| compound | case | theory | Na diffusion activation energy Ea (2% of Na sites vacant, MD with a universal MLIP) [eV] |
|---|---|---|---|
| villiaumite (sodium fluoride) | element: Na, temperature: 800, vacancies: 2 | PET-MAD, by classical dynamics | 0.67 |